Simulation summary

- Ca3CuN2O [P4/mmm]: DFT-PBEsol density of states within about 0.2 eV of the Fermi level 0.527 states/eV per atom, shear modulus (Hill average) 55.86 GPa, Young's modulus (Hill average) 141.0 GPa, elastic constant C11 161.1 GPa, elastic constant C12 63.57 GPa, elastic constant C13 50.44 GPa
- Hf4Pd5In [P4/mmm]: DFT-HSE06 density of states within about 0.2 eV of the Fermi level 0.567 states/eV per atom
- Cu3SbS4 [P-43m], -1% biaxial strain in the (110) plane: DFT-PBEsol density of states within about 0.2 eV of the Fermi level 0.469 states/eV per atom, energy relative to the unstrained cell 0.742 meV/atom, mean in-plane stress, positive in tension -0.495 GPa
- intermetallic Mn4Co5 [I4/mmm], +3.6% uniaxial strain along [100], other dimensions held: DFT-HSE06 density of states within about 0.2 eV of the Fermi level 0.238 states/eV per atom, spin polarisation near the Fermi level -13.51 %, largest spin moment on one atom 3.836 μB
- Zr3NbTi2Ge4 (zirconium niobium titanium germanide) [Amm2], +1.6% biaxial strain in the (100) plane, other dimensions held: PBEsol+SOC density of states within about 0.2 eV of the Fermi level 0.860 states/eV per atom
- cobalt monoboride [P63/mmc]: DFT-PBEsol density of states within about 0.2 eV of the Fermi level 0.196 states/eV per atom, mean Fermi velocity 5.336 10⁵ m/s
- ordered Hf0.2Ti0.8N [I4/mmm]: DFT-r2SCAN density of states within about 0.2 eV of the Fermi level 0.412 states/eV per atom
- MgSc4Co5 [P4/mmm]: DFT-PBEsol density of states within about 0.2 eV of the Fermi level 0.476 states/eV per atom